SrPd4Ge12 (space group Im-3, #204)
functional: DFT-r2SCAN
Ge quadrupolar asymmetry parameter ηQ: 0.58
magnitude of the Ge quadrupole coupling constant: 24.1 MHz
maximum germanium nuclear quadrupole resonance (NQR) frequency: 3.91 MHz